Computed values

We ran HSE06 on r2SCAN geometries on an In atom (bonded to 5 O; to 6 O without the defect; 2.57 Å from the defect) at an O vacancy with one H 2.5 Å away (charge -1; as H on metal; the missing O was bonded to 4 In; the metals nearest to the vacant site are In at 1.6 Å, In at 1.9 Å, In at 2.4 Å, In at 2.6 Å and Zn at 3.6 Å) in a-InZnO (In:Zn = 2:1) (remark: such values missed their lab check, which had only other elements; a learned potential made the glass; it may ionize in a larger cell; metals trap two of the electrons, and in HSE06 such forms are almost never as stable as charge +1) and found that its indium-115 quadrupolar coupling C_Q is 301 MHz.
When an In atom (bonded to 6 O at 2.08 to 2.44 Å) (the lower in coupling of 2 such) in a-InGaO (In:Ga = 2:1) (melt-quench model no. 6, without defects) is calculated with LAK on r2SCAN geometries (remark: such values missed their lab check, which had only other elements; a learned potential made the glass), the indium-115 quadrupolar coupling C_Q is 242 MHz.
We ran r²SCAN on an In atom (bonded to 6 O; 3.70 Å from the defect) at an O vacancy holding one H (charge +1; as H on metal; the missing O was bonded to 3 In; nearest metals In at 2.1 Å, In at 2.2 Å, In at 2.9 Å, In at 3.7 Å and In at 3.7 Å) in amorphous In-Ga-Zn oxide (In:Ga:Zn = 4:1:1) (remark: such values missed their lab check, which had only other elements; a learned potential made the glass) and found that its indium-115 quadrupolar coupling C_Q is -92 MHz and its quadrupolar asymmetry parameter η_Q is 0.71.
When an In atom (bonded to 5 O; to 6 O without the defect; 2.73 Å from the defect) at interstitial H (charge +1; as a hydroxyl; nearest metals In at 2.6 Å, In at 2.7 Å, In at 2.8 Å, In at 2.9 Å and In at 3.0 Å) in a-InZnO (In:Zn = 5:1) is calculated with r²SCAN (remark: such values missed their lab check, which had only other elements; a learned potential made the glass), the indium-115 quadrupolar coupling C_Q is -165 MHz and the quadrupolar asymmetry parameter η_Q is 0.19.
We ran HSE06 on r2SCAN geometries on an In atom (bonded to 6 O; 2.92 Å from the defect) at interstitial H (charge -1; as H on metal; nearest metals Zn at 1.6 Å, Zn at 1.6 Å, In at 2.9 Å, In at 2.9 Å and In at 3.2 Å) in amorphous In-Zn oxide (In:Zn = 1:1) (remark: such values missed their lab check, which had only other elements; a learned potential made the glass; usually not the lowest form at this charge; includes a lasting rearrangement of the glass) and found that its indium-115 quadrupolar coupling C_Q is 151 MHz.
We ran LAK on r2SCAN geometries on an In atom (with a share of the trapped electrons; neighbours O at 2.15, 2.23, 2.25 and 2.31 Å; nearest metal Ga at 2.74 Å; 1.59 Å from the defect) at an O vacancy (charge 0; the missing O was bonded to 1 In and 2 Ga; nearest metals In at 1.6 Å, Ga at 1.7 Å, Ga at 2.4 Å, Ga at 3.2 Å and Ga at 3.7 Å) in a-InGaO (In:Ga = 1:2) (remark: such values missed their lab check, which had only other elements; a learned potential made the glass) and found that its indium-115 quadrupolar coupling C_Q is 237 MHz and its quadrupolar asymmetry parameter η_Q is 0.47.
When an In atom (bonded to 5 O; 3.33 Å from the defect) at interstitial H (charge -1; as H on metal; nearest metals Ga at 1.7 Å, Ga at 1.9 Å, Ga at 2.8 Å, Ga at 2.9 Å and In at 3.3 Å) in amorphous In-Ga-Zn oxide (In:Ga:Zn = 3:2:1) is calculated with HSE06 on r2SCAN geometries (remark: such values missed their lab check, which had only other elements; a learned potential made the glass; usually not the lowest form at this charge), the indium-115 quadrupolar coupling C_Q is 237 MHz.
We ran HSE06 on r2SCAN geometries on an In atom (bonded to 4 O and 1 H; to 5 O without the defect; 1.98 Å from the defect) at an O vacancy holding one H (charge -1; as H on metal; the missing O was bonded to 1 In, 1 Ga and 1 Zn; nearest metals Ga at 1.7 Å, Zn at 1.7 Å, In at 2.4 Å, Ga at 2.6 Å and In at 2.9 Å) in amorphous InGaZnO4 (a-InGaZnO4) (remark: such values missed their lab check, which had only other elements; a learned potential made the glass; it may ionize in a larger cell; metals trap two of the electrons, and in HSE06 such forms are almost never as stable as charge +1) and found that its indium-115 quadrupolar coupling C_Q is -279 MHz.
When an In atom (bonded to 6 O; 3.88 Å from the defect) at interstitial H (charge +1; as a hydroxyl; nearest metals In at 2.4 Å, In at 2.4 Å, In at 2.5 Å, In at 2.7 Å and In at 3.5 Å) in amorphous In2O3 (a-In2O3) is calculated with HSE06 on r2SCAN geometries (remark: such values missed their lab check, which had only other elements; a learned potential made the glass; the structure isn't a minimum in HSE06; the sign means little, as η is near 1), the indium-115 quadrupolar coupling C_Q is 158 MHz.
When an In atom (bonded to 5 O; to 6 O without the defect; 2.52 Å from the defect) at an O vacancy (charge +2; the missing O was bonded to 1 In and 2 Ga; nearest metals Ga at 1.7 Å, Ga at 2.3 Å, In at 2.5 Å, Ga at 3.0 Å and Ga at 3.2 Å) in a-InGaO (In:Ga = 1:5) is calculated with LAK on r2SCAN geometries (remark: such values missed their lab check, which had only other elements; a learned potential made the glass), the indium-115 quadrupolar coupling C_Q is 253 MHz.
We ran r²SCAN on an In atom (bonded to 6 O; 3.77 Å from the defect) at an O vacancy holding one H (charge +1; as H on metal; the missing O was bonded to 3 In and 1 Ga; nearest metals In at 2.0 Å, In at 2.4 Å, Ga at 2.5 Å, In at 2.6 Å and In at 2.8 Å) in a-InGaO (In:Ga = 3:1) (remark: such values missed their lab check, which had only other elements; a learned potential made the glass; includes a lasting rearrangement of the glass; the sign means little, as η is near 1) and found that its indium-115 quadrupolar coupling C_Q is -164 MHz and its quadrupolar asymmetry parameter η_Q is 0.96.
We ran HSE06 on r2SCAN geometries on an In atom (bonded to 5 O; 3.95 Å from the defect) at interstitial H (charge -1; as H on metal; nearest metals Ga at 1.5 Å, Ga at 2.6 Å, Ga at 2.9 Å, In at 2.9 Å and Ga at 3.0 Å) in a-InGaO (In:Ga = 1:1) (remark: such values missed their lab check, which had only other elements; a learned potential made the glass; usually not the lowest form at this charge; includes a lasting rearrangement of the glass) and found that its indium-115 quadrupolar coupling C_Q is 190 MHz.
When an In atom (bonded to 4 O and 1 H; to 5 O without the defect; 2.07 Å from the defect) at interstitial H (charge -1; as H on metal; nearest metals Ga at 1.6 Å, In at 2.1 Å, In at 2.9 Å, Zn at 3.4 Å and Ga at 3.7 Å) in a-In–Ga–Zn–O with cation ratio In:Ga:Zn = 2:1:3 is calculated with HSE06 on r2SCAN geometries (remark: such values missed their lab check, which had only other elements; a learned potential made the glass; usually not the lowest form at this charge; includes a lasting rearrangement of the glass; the sign means little, as η is near 1), the indium-115 quadrupolar coupling C_Q is -178 MHz.
We ran HSE06 on r2SCAN geometries on an In atom (bonded to 6 O; 3.51 Å from the defect) at an O vacancy (charge 0; the missing O was bonded to 3 In and 1 Zn; nearest metals In at 2.0 Å, In at 2.1 Å, Zn at 2.5 Å, In at 2.7 Å and Zn at 2.9 Å) in a-In–Ga–Zn–O with cation ratio In:Ga:Zn = 3:1:1 (remark: such values missed their lab check, which had only other elements; a learned potential made the glass; it may ionize in a larger cell) and found that its indium-115 quadrupolar coupling C_Q is -127 MHz.
We ran r²SCAN on an In atom (with a share of the trapped electrons; neighbours O at 2.14, 2.17 and 2.30 Å; nearest metal Zn at 2.74 Å; 1.99 Å from the defect) at an O vacancy with one H 3.0 Å away (charge -1; as H on metal; the missing O was bonded to 2 Ga and 1 Zn; the metals nearest to the vacant site are Zn at 1.8 Å, In at 2.0 Å, In at 2.5 Å, Ga at 3.3 Å and Ga at 3.5 Å) in amorphous In-Ga-Zn oxide (In:Ga:Zn = 2:3:1) (remark: such values missed their lab check, which had only other elements; a learned potential made the glass; metals trap two of the electrons, and in HSE06 such forms are almost never as stable as charge +1; includes a lasting rearrangement of the glass) and found that its indium-115 quadrupolar coupling C_Q is -370 MHz and its quadrupolar asymmetry parameter η_Q is 0.84.